DFT results

We ran r²SCAN+rVV10 on bis(ethylcyclopentadienyl)ruthenium adsorbed on native oxide of Co metal (wurtzite CoO(0001) model, 5.7 bridging OH groups per nm²) (1.40 nm² cell) and found that its change in the cell's dipole moment on adsorption (positive if its positive end points outward) is 0.40 e Å, its zero-point correction to the adsorption energy is 0.01 eV and its harmonic entropy of adsorption (250 °C, 1 bar) is -183 J/(mol K).